| compound | symmetry | case | theory | remark | surface formation energy [J/m^2] | experiment |
|---|---|---|---|---|---|---|
| TiTaGe2Si2 | C2 | (100) surface, 8.5 Å film | rev-vdW-DF2 | doubtful: it includes the strain energy of another functional's geometry | 1.8 | - |
| rubidium copper telluride (RbCuTe) | P4/nmm | (100)-oriented surface, film thickness 9.4 Å | DFT-PBE | - | 0.1 | - |
| GeHfO4 | P63mc | (10-10)-oriented surface, film thickness 5.2 Å | DFT-PBE | - | 1.1 | - |
| titanium platinum silicide (TiPtSi) | Pnma | (001)-oriented surface, film thickness 18.3 Å | PET-MAD-S 1.6+D3(BJ) (machine-learned potential) | - | 2.8 | - |
| AlGa3N4 | Cm | (010) surface, 4.7 Å film | DFT (LDA) | doubtful: it includes the strain energy of another functional's geometry | 2.4 | - |
| rock-salt BaTe | Fm-3m | (110) surface, 10.0 Å film | PET-MAD-S 1.6 (machine-learned potential) | - | 0.6 | - |
| PtSeTe | P3m1 | (11-20) surface, 7.8 Å film | PET-OMAD-S (machine-learned potential) | - | 1.0 | - |
| CSi2 | C2/m | (010)-oriented surface, film thickness 4.8 Å | Tersoff (force field) | - | 1.6 | - |
| orthorhombic PtSi | Pnma | (001) surface, 11.9 Å film | RPBE | doubtful: it includes the strain energy of another functional's geometry | 1.4 | - |
| GeSiO4 | Cmmm | (100)-oriented surface, film thickness 15.2 Å | rigid-ion Morse (force field) | - | 2.0 | - |
| WCu intermetallic | P4/mmm | (110)-oriented surface, film thickness 14.9 Å | PET-OMAD-S (machine-learned potential) | - | 2.7 | - |
| HgCdSTe | P3m1 | (11-20)-oriented surface, film thickness 4.4 Å | DFT-r2SCAN | - | 0.1 | - |
| bcc Fe | - | (110)-oriented surface, film thickness 9.9 Å | AM05 | - | 3.1 | Fe (bcc, Im-3m): mean surface energy 2.1 J/m² |
| titanium platinum silicide (TiPtSi2) | Pmn21 | (100)-oriented surface, film thickness 6.0 Å | DFT-PBE | doubtful: it includes the strain energy of another functional's geometry | 1.1 | - |
| reidite (ZrSiO4) | I41/a | (001) surface, 13.1 Å film | DFT-PBEsol | - | 1.1 | - |
| Ga3PAs2 | Imm2 | (100) surface, 5.9 Å film | DFT-PBEsol | - | 0.8 | - |
| hafnium titanium oxide (HfTiO4) | P21212 | (010)-oriented surface, film thickness 7.6 Å | MACE-MPA-0 (machine-learned potential) | - | 1.1 | - |
| L12 MnNi3 | Pm-3m | (111) surface, 4.0 Å film | MACE-MPA-0 (machine-learned potential) | - | 1.7 | - |
| Cu | Fm-3m | (111)-oriented surface, film thickness 4.1 Å | DFT (LDA) | doubtful: it includes the strain energy of another functional's geometry | 1.8 | Cu (Fm-3m): mean surface energy 1.78 J/m² |
| titanium silicide (TiSi) | Cmmm | (100)-oriented surface, film thickness 3.7 Å | DFT (LDA) | doubtful: it includes the strain energy of another functional's geometry | 2.0 | - |
| V2CSi | R-3m | (11-20)-oriented surface, film thickness 4.3 Å | PET-OMAD-S (machine-learned potential) | - | 2.7 | - |
| epsilon-Ti2N | - | (001)-oriented surface, film thickness 4.5 Å | DFT-r2SCAN | - | 2.8 | - |
| Ni | Fm-3m | (111) surface, 10.2 Å film | DFT (LDA) | doubtful: it includes the strain energy of another functional's geometry | 2.9 | Ni (Fm-3m): mean surface energy 1.81 J/m² (solid at melting point) |
| cristobalite-type GeO2 | P41212 | (100)-oriented surface, film thickness 5.0 Å | DFT-PBE | - | 0.4 | - |
| SnSiO4 | Cmmm | (010)-oriented surface, film thickness 13.0 Å | DFT-PBE | - | 1.0 | - |
| InPb intermetallic | C2/m | (010)-oriented surface, film thickness 10.3 Å | DFT-PBEsol | - | 0.5 | - |
| scandium gallium magnesium oxide (ScGaMgO4) | R3m | (11-20)-oriented surface, film thickness 8.3 Å | PET-OMAD-S (machine-learned potential) | - | 1.2 | - |
| In5P3As2 | R3m | (11-20)-oriented surface, film thickness 8.6 Å | DFT-r2SCAN | doubtful: it includes the strain energy of another functional's geometry | 0.6 | - |
| CoFe intermetallic | Cmmm | (100)-oriented surface, film thickness 6.9 Å | DFT-PBE | doubtful: it includes the strain energy of another functional's geometry | 2.8 | - |
| cinnabar HgTe | - | (10-10)-oriented surface, film thickness 14.3 Å | PBE+D3(BJ) | doubtful: it includes the strain energy of another functional's geometry | 0.5 | - |
| LaAgAl3 | I4mm | (100) surface, 13.1 Å film | r2SCAN+SOC | doubtful: it includes the strain energy of another functional's geometry | 1.2 | - |
| MoPt2 | Immm | (001) surface, 12.4 Å film | DFT-PBEsol | - | 2.7 | - |